Simulation summary

lithium gold hydride LiAuH₂ [R-3m] / MACE-MPA-0 (machine-learned potential) / lowest zone-center optical phonon frequency (negative if imaginary) 220.6 cm-1
cobalt aluminum silicide Co₂AlSi [Fm-3m], +0.8% biaxial strain in the (110) plane / r²SCAN / lowest zone-center optical phonon frequency (negative if imaginary) 242.3 cm-1
Al₃B₂As₅ [R3m] / r²SCAN / lowest zone-center optical phonon frequency (negative if imaginary) 56.63 cm-1
ordered Y₂Se₁.₅S₁.₅ [Pmc2₁], on the lattice of La4Se3S3 / GGA-PBEsol / lowest zone-center optical phonon frequency (negative if imaginary) -25.43 cm-1
BiAlO₂S [P4mm] / r²SCAN / lowest zone-center optical phonon frequency (negative if imaginary) 127.7 cm-1 / orientationally averaged electronic relative permittivity ε_r,∞ 6.229 / long-wavelength index of refraction (isotropic average) 2.496 / optical anisotropy Δn (n_e − n_o) -0.387
yttrium palladium zinc germanide YPdZnGe₂ [I-4m2] / MACE-MPA-0 (machine-learned potential) / lowest zone-center optical phonon frequency (negative if imaginary) 38.03 cm-1
niobium titanium germanide NbTiGe [I4/mmm] / r²SCAN / lowest zone-center optical phonon frequency (negative if imaginary) 105.5 cm-1
Ca₂AsPS₆ [R3], -0.5% biaxial strain in the (0001) plane / HSE06+D3 / lowest zone-center optical phonon frequency (negative if imaginary) 39.06 cm-1
sodium terbium oxide NaTbO₂ [I4₁/amd], -0.5% biaxial strain in the (001) plane / PET-OMat-S (machine-learned potential) / lowest zone-center optical phonon frequency (negative if imaginary) 71.26 cm-1
beryllium cadmium oxide BeCd₂O₃ [Imm2] / PET-OMat-S (machine-learned potential) / lowest zone-center optical phonon frequency (negative if imaginary) 70.79 cm-1
barium manganese zinc fluoride BaMnZnF₆ [P312] / r²SCAN / lowest zone-center optical phonon frequency (negative if imaginary) 55.41 cm-1
intermetallic Sc₂NiBi [Amm2] / r²SCAN / lowest zone-center optical phonon frequency (negative if imaginary) 75.95 cm-1